GaN, N-Mn pair (Nᵢ–Mn_Ga), charge +1, spin 2, about Cs symmetry, nucleus: Mn with 5 N at 1.83 to 2.03 Å, part of the defect and with the most spin | HSE06 (remark: transition-metal guests' couplings missed their lab check; a state with opposed spins is lower; not HSE06's ground state; the orbital term is left out, and may be large) | lowest-magnitude ⁵⁵Mn principal HFCC Aii: -52.6 MHz | intermediate-magnitude principal value of the ⁵⁵Mn hyperfine tensor: -61.5 MHz | ⁵⁵Mn principal hyperfine coupling constant (largest in magnitude): -111 MHz | core-polarization contribution to the ⁵⁵Mn isotropic hyperfine constant: -193 MHz